First-principles data

Q: What does r²SCAN on HSE06 geometries give for the point defect Au$_{\mathrm{Si}}$ in 3C-SiC (3C polytype, charge +1, spin 1, about C1 symmetry, nucleus: Au with 4 C at 2.10 to 2.12 Å, part of the defect, 2.12 Å from the atom with the most spin) (remark: the ground state is unsure)?
A: The net spin within the atom's Voronoi cell is 0.364 electrons.

Q: What does hybrid DFT (HSE06) give for Sb on Y's site in cubic Y2O3 (space group Ia-3) (charge -3, spin 1/2, on the Y site with 6 O at a mean 2.28 Å, about C2 symmetry, nucleus: Y with 6 O at 2.18 to 2.37 Å, 3.29 Å from the atom with the most spin, mean of 2 alike) (remark: this charge is never the stable one)?
A: The net spin within the atom's Voronoi cell is 0.032 electrons, the net s-electron spin within the atom's projector augmented-wave sphere is 0.001 electrons, the N$_p$↑ − N$_p$↓ in the atom's PAW sphere is 0.004 electrons, the d-projected spin magnetization within the atom's PAW sphere is 0.014 electrons and the f-projected spin magnetization within the atom's PAW sphere is 0.001 electrons.

Task: estimate the PBEsol on HSE06 geometries result for the point defect Pt$_{\mathrm{Si}}$ in zinc-blende SiGe (space group F-43m) (an ordered alloy, charge +1, spin 1/2, about C3v symmetry, nucleus: Ge with 4 Si at 2.40 to 2.41 Å, 6.12 Å from the atom with the most spin, mean of 3 alike) (remark: sensitive to the k-mesh).
Answer: net spin within the atom's Voronoi cell 0.015 electrons

Task: estimate the DD-PBE0 on HSE06 geometries result for S on P's site next to a vacancy of In in zinc-blende InP (space group F-43m) (charge 0, spin 1, about Cs symmetry, nucleus: In with 4 P at 2.54 to 2.57 Å, 2.56 Å from the atom with the most spin, mean of 2 alike) (remark: the ground state is unsure).
Answer: net spin within the atom's Voronoi cell 0.004 electrons

Q: What does hybrid DFT (HSE06) give for the S$_{\mathrm{O}}$–V$_{\mathrm{Hf}}$ complex in m-HfO$_2$ (charge -1, spin 1/2, on the O site with 3 Hf at a mean 2.08 Å, about C1 symmetry, nucleus: Hf with 7 O at 1.98 to 2.24 Å, 3.82 Å from the atom with the most spin) (remark: this charge is never the stable one)?
A: The net spin within the atom's Voronoi cell is 0.008 electrons and the d-projected spin magnetization within the atom's PAW sphere is 0.008 electrons.

Q: What does hybrid DFT (HSE06) give for the Au$_{\mathrm{Si}}$–Li$_{\mathrm{i}}$ complex in diamond cubic Si (charge 0, spin 1, about C3v symmetry, nucleus: Si with 4 Si at 2.33 to 2.36 Å, 3.8 Å from the atom with the most spin, mean of 3 alike) (remark: the ground state is unsure)?
A: The net spin within the atom's Voronoi cell is 0.022 electrons, the net s-electron spin within the atom's projector augmented-wave sphere is 0.002 electrons and the N$_p$↑ − N$_p$↓ in the atom's PAW sphere is 0.010 electrons.

Task: estimate the DD-PBE0 on HSE06 geometries result for the point defect Ir$_{\mathrm{Al}}$ in wurtzite AlN (space group P6$_3$mc) (charge +1, spin 1/2, about C1 symmetry, nucleus: Al with 4 N at 1.87 to 1.88 Å, 3.25 Å from the atom with the most spin).
Answer: net spin within the atom's Voronoi cell 0.016 electrons

Q: What does hybrid DFT (HSE06) give for the Al$_{\mathrm{Si}}$–H$_{\mathrm{i}}$ complex in tetragonal HfSiO$_4$ (space group I4$_1$/amd) (charge -1, spin 1/2, about C1 symmetry, nucleus: Hf with 8 O at 2.11 to 2.27 Å, 4.17 Å from the atom with the most spin) (remark: this charge is never the stable one)?
A: The net spin within the atom's Voronoi cell is 0.006 electrons and the d-projected spin magnetization within the atom's PAW sphere is 0.005 electrons.

Q: What does r²SCAN on HSE06 geometries give for the point defect Pt$_{\mathrm{Zr}}$ in m-ZrO$_2$ (charge -1, spin 1/2, about C1 symmetry, nucleus: Pt with 6 O at 1.98 to 2.29 Å, part of the defect and with the most spin) (remark: this charge is never the stable one)?
A: The net spin within the atom's Voronoi cell is 0.639 electrons.

Task: estimate the r²SCAN on HSE06 geometries result for the Hf$_{\mathrm{La}}$–Hf$_{\mathrm{La}}$ complex in A-La$_2$O$_3$ (charge +1, spin 1/2, about C1 symmetry, nucleus: Hf with 5 O at 2.02 to 2.12 Å, part of the defect and with the most spin) (remark: this charge is never the stable one).
Answer: net spin within the atom's Voronoi cell 0.119 electrons

Task: estimate the r²SCAN on HSE06 geometries result for the point defect Hg$_{\mathrm{Si}}$ in β-Si$_3$N$_4$ (charge -3, spin 1/2, about Cs symmetry, nucleus: Si with 4 N at 1.65 to 1.77 Å, 2.9 Å from the atom with the most spin, mean of 2 alike) (remark: this charge is never the stable one).
Answer: net spin within the atom's Voronoi cell -0.001 electrons

Task: estimate the PBEsol on HSE06 geometries result for Ga on Hf's site next to a vacancy of O in HfZrO4 (space group Pc) (polar orthorhombic phase, Hf and Zr in alternate (001) planes, charge -2, spin 1/2, on the O site with 2 Hf and 1 Zr at a mean 2.11 Å, about C1 symmetry, nucleus: Hf with 6 O at 2.03 to 2.33 Å, 3.3 Å from the atom with the most spin).
Answer: net spin within the atom's Voronoi cell 0.102 electrons

Q: What does hybrid DFT (HSE06) give for the Al$_{\mathrm{Ti}}$–H$_{\mathrm{i}}$ complex in rutile TiO$_2$ (charge -1, spin 1/2, about C1 symmetry, nucleus: Al with 6 O at 1.87 to 1.97 Å, part of the defect, 3.49 Å from the atom with the most spin)?
A: The net spin within the atom's Voronoi cell is 0.000 electrons.

Task: estimate the r²SCAN on HSE06 geometries result for the Mg$_{\mathrm{C}}$–S$_{\mathrm{C}}$ complex in diamond (C) (charge +1, spin 1/2, about C3v symmetry, nucleus: C with 4 C at 1.50 to 1.60 Å and 1 Mg at 1.95 Å, 1.59 Å from the atom with the most spin, mean of 3 alike).
Answer: net spin within the atom's Voronoi cell 0.018 electrons

Task: estimate the hybrid DFT (HSE06) result for the In$_{\mathrm{Ga}}$–Zn$_{\mathrm{Ga}}$ complex in beta-Ga$_2$O$_3$ (space group C2/m) (charge 0, spin 1/2, on the Ga site with 4 O at a mean 1.84 Å and the Ga site with 6 O at a mean 2.00 Å, about Cs symmetry, nucleus: Ga with 4 O at 1.83 to 1.87 Å, 4.44 Å from the atom with the most spin, mean of 2 alike).
Answer: net spin within the atom's Voronoi cell 0.000 electrons, N$_p$↑ − N$_p$↓ in the atom's PAW sphere 0.001 electrons and d-projected spin magnetization within the atom's PAW sphere 0.001 electrons

Q: What does DD-PBE0 on HSE06 geometries give for the point defect Mn$_{\mathrm{Ge}}$ in diamond-cubic Ge (space group Fd-3m) (at the measured lattice, charge -1, spin 2, about Cs symmetry, nucleus: Mn with 4 Ge at 2.46 to 2.50 Å, part of the defect and with the most spin)?
A: The net spin within the atom's Voronoi cell is 4.135 electrons.

Task: estimate the PBEsol on HSE06 geometries result for the Al$_{\mathrm{Si}}$–B$_{\mathrm{Si}}$ complex in sinoite (Si$_2$N$_2$O) (charge 0, spin 1, about C1 symmetry, nucleus: Si with 1 O at 1.60 Å and 3 N at 1.70 to 1.81 Å, 4.29 Å from the atom with the most spin).
Answer: net spin within the atom's Voronoi cell 0.002 electrons

Task: estimate the hybrid DFT (HSE06) result for the point defect Ti$_{\mathrm{Ga}}$ in zinc-blende GaP (charge -1, spin 1, about Td symmetry, nucleus: P with 4 Ga at 2.35 to 2.36 Å, 5.97 Å from the atom with the most spin, mean of 12 alike).
Answer: net spin within the atom's Voronoi cell 0.003 electrons and N$_p$↑ − N$_p$↓ in the atom's PAW sphere 0.001 electrons

Q: What does hybrid DFT (HSE06) give for the point defect Au$_{\mathrm{Sn}}$ in rutile SnO$_2$ (space group P4$_2$/mnm) (charge -1, spin 1, about D2h symmetry, nucleus: Sn with 6 O at 2.02 to 2.08 Å, 3.73 Å from the atom with the most spin, mean of 4 alike) (remark: the ground state is unsure)?
A: The net spin within the atom's Voronoi cell is 0.003 electrons, the net s-electron spin within the atom's projector augmented-wave sphere is 0.002 electrons, the N$_p$↑ − N$_p$↓ in the atom's PAW sphere is 0.002 electrons, the d-projected spin magnetization within the atom's PAW sphere is 0.002 electrons and the f-projected spin magnetization within the atom's PAW sphere is 0.001 electrons.